When zirconium orthogermanate (I4̄m2) (+1.5% biaxial strain in the (110) plane) is calculated with DFT (LDA), the strain normal to the (110) plane is -1.766 %. We ran PBE+D3(BJ) on CdO₆Zn₅ (Amm2) and found that its lattice constant a is 5.929 Å, its lattice constant b is 3.223 Å, its lattice constant c is 18.03 Å, its density is 5.159 g/cm³ and its mean distance to the nearest neighbour is 1.902 Å. When ordered Cd₀.₂₅Zn₀.₇₅S₀.₇₅Se₀.₂₅ (Cm) is calculated with DFT (PBE), the static dielectric constant is 9.8. When β-niobium subnitride (P3̄1m) (-3.6% biaxial strain in the (0001) plane) is calculated with WC (remark: doubtful: the k-mesh, or the interpolation on it, may be too coarse), the density of states within about 0.2 eV of the Fermi level is 0.371 states/eV per atom.